DFT results

HSE06 hybrid DFT predicts that zirconium replacing aluminum (ZrAl) in 2H-AlN (charge 0, spin 1/2, about Cs symmetry, nucleus: Al with 4 N at 1.85 to 1.90 Å, 3.2 Å from the atom with the most spin, mean of 2 alike) (remark: the isotropic part lacks core polarization) has a principal ²⁷Al hyperfine value (smallest in size) of 16.3 MHz, a principal ²⁷Al hyperfine value (middle in size) of 16.9 MHz and a principal ²⁷Al hyperfine value (largest in size) of 20.5 MHz.